Computed values

1. extra yttrium atom in porous organosilicate glass (SiCOH) with a 2:3 methyl-to-Si ratio, +1 charge state, Fermi level at the middle of the gap, averaged over supercells using the most stable site in each: PBEsol on r²SCAN geometries (remark: not checked against measurements; the glass is a bond-switching model) insertion energy relative to bulk Y -0.95 eV, dissolution energy with respect to a free Y atom -5.56 eV
2. TiSi2 [Cmcm], interstitial Co: DFT (r2SCAN) (remark: not checked against measurements) heat of solution of Co from bulk cobalt -0.28 eV
3. Ag [Fm-3m], Rh on Ag's site: PBEsol on r²SCAN geometries (remark: not checked against measurements) heat of solution of Rh from bulk rhodium 0.60 eV
4. NV [P6̄m2, hexagonal], In(N), chemical-potential range limited by precipitation of the pure elements or by vacancies forming spontaneously, without other compounds as competing phases: RPBE on r²SCAN geometries (remark: not checked against measurements; a structure wasn't relaxed in its final electronic state) defect formation energy of dissolved In, V-rich chemical potentials, bulk In reference 10.50 eV, defect formation energy of dissolved In, N-rich chemical potentials, bulk In reference 12.45 eV
5. C₂SiTi₃ [P6₃/mmc, hexagonal], Os(Ti), energetically preferred site among the inequivalent ones: DFT (r2SCAN) (remark: not checked against measurements) solution energy of Os relative to bulk Os and bulk Ti 2.24 eV
6. V2N [P-31m], interstitial Si: RPBE on r²SCAN geometries (remark: not checked against measurements) heat of solution of Si from bulk silicon 3.93 eV
7. Ir [Fm3̄m, cubic], Sb(Ir): PBEsol on r²SCAN geometries (remark: not checked against measurements) heat of solution of Sb from bulk antimony 1.14 eV
8. Ti2CN [I41/amd], O trapped at a vacancy of C, O next to 6 Ti, one N atom moved from its own site to a site of C, including the vacancy's formation, O taken from O2 gas, removed C referred to the pure element: PBEsol on rescaled r²SCAN geometries (remark: not checked against measurements) dissolution energy neglecting zero-point vibrations -3.74 eV, solution energy including r2SCAN zero-point energy -3.72 eV
9. interstitial Rh in Si-rich a-SiN:H (13 at.% H), -1 charge state, Fermi level at the middle of the gap, averaged over supercells using the most stable site in each: HSE06 on r²SCAN geometries (remark: not checked against measurements; the glass is a bond-switching model) dissolution energy with respect to a free Rh atom -4.38 eV
10. CNb [Fm3̄m, cubic], Osᵢ: PBEsol on r²SCAN geometries (remark: not checked against measurements; the ideal crystal is unstable in this method) heat of solution of Os from bulk osmium 9.12 eV
11. excess Hf atom in non-crystalline Si₃N₄, +3 charge state, Fermi level at the middle of the gap, averaged over supercells using the most stable site in each: DD-PBE0 on r²SCAN geometries (remark: not checked against measurements; a learned potential made the glass; the guest binds to a flaw of the glass in some cells; charge or spin leaves the guest in some cells) dissolution energy with respect to a free Hf atom -4.82 eV
12. NbN [P-6m2], Zr on Nb's site: DFT (r2SCAN) (remark: not checked against measurements) solution energy of Zr relative to bulk Zr and bulk Nb -0.26 eV
13. IrSi [Pnma, orthorhombic], W(Si): PBEsol on r²SCAN geometries (remark: not checked against measurements) solution energy of W relative to bulk W and bulk Si 2.74 eV
14. excess Mo atom in non-crystalline Zn₂SiO₄, +3 charge state, Fermi level at the middle of the gap, averaged over supercells using the most stable site in each: DFT (r2SCAN) (remark: not checked against measurements; a learned potential made the glass) insertion energy relative to bulk Mo -0.33 eV
15. Ni₂Si [Pnma, orthorhombic], Pᵢ, most stable site, P takes a site of Si and pushes that atom out, P next to 9 Ni, host Ni/Si displaced off the lattice sites, P taken from P2 gas: DFT (r2SCAN) (remark: not checked against measurements; the lowest interstitial has a host atom off its site, which may take a high barrier to reach; in the undisturbed crystal it would dissolve less, bind to vacancies more strongly and perhaps move faster) dissolution energy neglecting zero-point vibrations 2.34 eV, dissolution energy including zero-point vibrational energy 2.38 eV
16. an extra Co atom in amorphous Hf2Si2O5N2, charge +2, Fermi level at mid-gap, mean over cells' lowest sites: HSE06 on r²SCAN geometries (remark: not checked against measurements; a learned potential made the glass) dissolution energy with respect to a free Co atom -3.08 eV
17. IrAl [Pm-3m], Cr on Al's site: PBEsol on r²SCAN geometries (remark: not checked against measurements) solution energy of Cr relative to bulk Cr and bulk Al 1.96 eV
18. AlNTi₂ [P6₃/mmc, hexagonal], Mg(Al): RPBE on r²SCAN geometries (remark: not checked against measurements) solution energy of Mg relative to bulk Mg and bulk Al 1.11 eV
19. Ni2Al3 [P-3m1], Ta on Ni's site, rich limits set by the pure elements or spontaneous vacancies, ignoring other compounds: RPBE on r²SCAN geometries (remark: not checked against measurements; may not be converged with the cell's size) defect formation energy of dissolved Ta, Ni-rich chemical potentials, bulk Ta reference 3.71 eV, defect formation energy of dissolved Ta, Al-rich chemical potentials, bulk Ta reference 2.22 eV
20. Pd2Si [P-62m], Li on Pd's site, the lowest of the inequivalent sites: optB86b-vdW on r²SCAN geometries (remark: not checked against measurements) solution energy of Li relative to bulk Li and bulk Pd -0.01 eV
21. single Ga impurity atom in densified SiO₂ glass, charge state q = 0, lowest-energy site per supercell, averaged over supercells: HSE06 on r²SCAN geometries (remark: not checked against measurements; the glass is a bond-switching model) dissolution energy with respect to a free Ga atom 0.05 eV
22. CTi [Fm3̄m, cubic], nitrogen trapped by the carbon vacancy, N uptake from NH₃ with H₂ evolution, at a site bordered by 6 Ti, counting the cost of creating the vacancy by moving one C to its elemental phase: RPBE on rescaled r²SCAN geometries (remark: not checked against measurements) dissolution energy neglecting zero-point vibrations -0.82 eV, solution energy including r2SCAN zero-point energy -1.23 eV
23. B₂Nb [P6/mmm, hexagonal], Oᵢ, O absorbed from O₂ gas into its preferred site, coordinated to 2 B: DFT (r2SCAN) (remark: not checked against measurements; the real crystal is probably full of vacancies, unlike this ideal one) dissolution energy neglecting zero-point vibrations 1.66 eV, dissolution energy including zero-point vibrational energy 1.74 eV
24. interstitial Pd in a-SiN:H with 20 at.% H, -1 charge state, Fermi level at the middle of the gap, averaged over supercells using the most stable site in each: PBEsol on r²SCAN geometries (remark: not checked against measurements; the glass is a bond-switching model; the guest binds to a flaw of the glass in some cells) insertion energy relative to bulk Pd 1.90 eV, dissolution energy with respect to a free Pd atom -2.54 eV
25. AlNi [Pm3̄m, cubic], Sc(Ni): optB86b-vdW on r²SCAN geometries (remark: not checked against measurements) solution energy of Sc relative to bulk Sc and bulk Ni 2.03 eV
26. IrO₂ [P4₂/mnm, tetragonal], carbon trapped by the oxygen vacancy, C coordinated by 3 Ir and 1 O, vacancy formation energy included, C referenced to diamond and removed O to elemental O: r²SCAN+rVV10 on rescaled r²SCAN geometries (remark: not checked against measurements) dissolution energy neglecting zero-point vibrations 3.09 eV
27. MoP [P6̄m2, hexagonal], Pt(P), chemical-potential range limited by precipitation of the pure elements or by vacancies forming spontaneously, without other compounds as competing phases: DFT (r2SCAN) (remark: not checked against measurements) defect formation energy of dissolved Pt, Mo-rich chemical potentials, bulk Pt reference 1.70 eV, defect formation energy of dissolved Pt, P-rich chemical potentials, bulk Pt reference 3.11 eV
28. excess Ag atom in non-crystalline AlN, -1 charge state, Fermi level at the middle of the gap, averaged over supercells using the most stable site in each: PBEsol on r²SCAN geometries (remark: not checked against measurements; a learned potential made the glass) insertion energy relative to bulk Ag 2.54 eV, dissolution energy with respect to a free Ag atom -0.55 eV
29. excess W atom in non-crystalline Zr₂Al₂O₇, charge state q = 0, lowest-energy site per supercell, averaged over supercells: PBEsol on r²SCAN geometries (remark: not checked against measurements; a learned potential made the glass; an electronic state is unsure) insertion energy relative to bulk W 4.12 eV, dissolution energy with respect to a free W atom -5.03 eV
30. AlCTa₂ [P6₃/mmc, hexagonal], Pd(Ta): optB86b-vdW on r²SCAN geometries (remark: not checked against measurements) solution energy of Pd relative to bulk Pd and bulk Ta 1.85 eV
31. Mo₃Si [Pm3̄n, cubic], helium trapped by the silicon vacancy, He next to 2 Mo and 4 Si, one Mo moved onto an Si site, vacancy formation included, He gas and elemental Si references: DFT (r2SCAN) (remark: not checked against measurements) dissolution energy neglecting zero-point vibrations 6.10 eV, dissolution energy including zero-point vibrational energy 6.19 eV
32. CMo₂ [Pbcn, orthorhombic], nitrogen trapped by the molybdenum vacancy, N coordinated to 5 Mo, host C in off-lattice positions, vacancy formation energy included, N referenced to N₂ gas and removed Mo to elemental Mo: r²SCAN+rVV10 on rescaled r²SCAN geometries (remark: not checked against measurements) dissolution energy neglecting zero-point vibrations 2.14 eV, solution energy including r2SCAN zero-point energy 2.16 eV